DFT results

Crystal & Space group & Case & Theory & Remark & Result \\
\hline
a-InGaZnO$_{4}$ (low density, 5.53 g/cc) & - & O atom (bonded to 2 Ga and 1 Zn; 2.35 Å from the defect) at an O vacancy holding one H (charge -1; as H on metal; the missing O was bonded to 1 In and 2 Ga; nearest metals Ga at 1.6 Å, In at 2.1 Å, Ga at 2.5 Å, Zn at 3.4 Å and In at 3.5 Å) & HSE06 on r2SCAN geometries & such values missed their lab check; a learned potential made the glass; metals trap two of the electrons, and in HSE06 such forms are almost never as stable as charge +1; includes a lasting rearrangement of the glass & quadrupole coupling C_Q of ¹⁷O 5.30 MHz \\
Sc,Ta-codoped polar orthorhombic Hf$_{0.5}$Zr$_{0.5}$O$_{2}$ (Pca2₁) with 12.5% Sc and 12.5% Ta on the cation sites & - & zero external stress, one Hf$_{12}$Zr$_{12}$Sc$_{4}$Ta$_{4}$O$_{64}$ SQS supercell, one domain, index 1 for the long axis and 3 for the polar axis, pointing along P relative to fluorite & r2SCAN+rVV10 & not checked against measurements & elastic constant C44 91 GPa; elastic constant C55 91 GPa; elastic constant C66 131 GPa \\
polar o-ZrO$_{2}$ with 3.12% of the cations replaced by Sr and 1.56% of the O sites left vacant as compensation & - & (001) film, -1% biaxial strain, one Zr$_{31}$SrO$_{63}$ SQS & r2SCAN+rVV10 & - & density 6.042 g/cm³; effective polar phonon frequency 310 cm-1 \\
adsorbed H$_{2}$Se on bare Ir(111) & - & associative (non-dissociative) adsorption at 0.98 nm⁻² & vdW-DF2 & at best metastable, as a reacted form is lower in r2SCAN+rVV10 & shortest bond from adsorbate Se to surface Ir 2.58 Å \\
Ga$_{2}$O$_{3}$ (amorphous) & - & O atom (bonded to 3 Ga; 2.67 Å from the defect) at an O vacancy holding one H (charge +1; as H on metal; the missing O was bonded to 4 Ga; nearest metals Ga at 1.8 Å, Ga at 2.1 Å, Ga at 2.2 Å, Ga at 2.3 Å and Ga at 3.4 Å) & r2SCAN & such values missed their lab check; a learned potential made the glass & quadrupole coupling C_Q of ¹⁷O 4.36 MHz; field-gradient asymmetry η 0.54 \\
gas-phase reaction [Zn(SH)2]2 → 2 Zn(SH)2 & - & - & a collision-limit estimate on CCSD(T)//PBE0-D3(BJ) & not checked against measurements & log10 of an upper bound on the high-pressure rate constant in s⁻¹ (200 °C) 7.4; log10 of an upper bound on the high-pressure rate constant in s⁻¹ (300 °C) 9.3; log10 of an upper bound on the high-pressure rate constant in s⁻¹ (400 °C) 10.7 \\
gaseous tBuSH & - & name: tert-butanethiol & binary-encounter-Bethe (BEB) theory on Hartree-Fock orbitals with an ωB97M-V threshold & not checked against measurements & total electron-impact ionization cross section at 10 eV 0.207 Å²; total electron-impact ionization cross section at 12 eV 0.669 Å²; total electron-impact ionization cross section at 15 eV 1.92 Å²; total electron-impact ionization cross section at 20 eV 5.16 Å²; total electron-impact ionization cross section at 30 eV 9.91 Å²; total electron-impact ionization cross section at 50 eV 13.8 Å² \\
(Gd, F)-codoped Hf$_{0.5}$Zr$_{0.5}$O$_{2}$ in the antipolar Pbca structure (3.12% cation and 1.56% anion substitution, respectively) & - & zero stress, one Zr$_{16}$Hf$_{15}$GdO$_{63}$F special quasirandom structure (SQS) & r2SCAN+rVV10 & not checked against measurements & energy relative to the polar Pca21 phase -15.0 meV per formula unit \\
elementary step *SiClF$_{3}$ → *SiF$_{3}$ + *Cl on the Si/Ti-terminated (131) facet of TiSi$_{2}$ (C54 structure, a < b < c) & - & - & optB88-vdW//rev-vdW-DF2 & the same calculation in rev-vdW-DF2 missed its lab check & activation barrier from the adsorbed reactant 0.14 eV; energy of the transition state relative to the gas-phase reactant -0.55 eV \\
Rh (rhodium metal) & Fm-3m & Ni impurity on the (111) surface, hcp-site nickel adatoms on the 12.3 Å wide terraces of non-reconstructed vicinal (332), spaced 8.0 Å apart parallel to the close-packed B step with triangular microfacets & PBEsol & - & magnetic moment of Ni 0.5 μB \\
HfZrO$_{4}$ (HZO) & Pc & hafnium-site gallium (Ga$_{Hf}$), polar orthorhombic phase, Hf and Zr in alternate (001) planes, charge +1, spin 1, about C1 symmetry & r2SCAN on HSE06 geometries & a lower, rearranged state exists & net spin on all the Ga atoms -0.01 electrons; net spin on all the Hf atoms -0.03 electrons; net spin on all the O atoms 2.07 electrons; net spin on all the Zr atoms -0.03 electrons \\
2,2,6,6-tetramethyl-3,5-heptanedione (enol) adsorbed on amorphous HfO2 with 6.7 OH per nm² & - & associative (non-dissociative) adsorption at 0.42 nm⁻² & rev-vdW-DF2//r2SCAN+rVV10 & not checked against measurements; one small patch, and a learned potential made the glass & adsorption energy (negative if bound) -1.32 eV \\